Computed values

Ni2Ir (Cmcm) was studied in DFT (r2SCAN), where its states at Fermi level with spin-orbit coupling equals 1.32 per eV per atom and its cohesive energy with spin-orbit coupling equals 5.10 eV/atom.
Within DFT (r2SCAN), BaCu₂SnS₄ (barium copper tin sulfide) (C2, #5) is found to have a quadrupole coupling size (Cu) of 50.6 MHz, a highest NQR line (Cu) of 26.3 MHz, a field gradient Vzz (Sn) of 4.10 ×10²¹ V/m² and a field gradient's asymmetry (Sn) of 0.18.